Computed values

crystal  symmetry  method  heat of formation [eV/atom]
SrOsSi  P4/nmm  optB86b-vdW  -0.39